Simulation summary

V4FeGe3 (space group I4/mcm); r²SCAN + SOC; magnetic anisotropy constant: 0.10 MJ/m³; magnetic anisotropy energy: 0.014 meV per magnetic atom; magnetic anisotropy field: 0.85 T; magnetic hardness parameter: 1.19; bound on the energy product: 18 kJ/m³
BaIrZn2 (space group Cmcm); r2SCAN meta-GGA; quadrupole coupling size (Ir): 436 MHz; highest NQR line (Ir): 219 MHz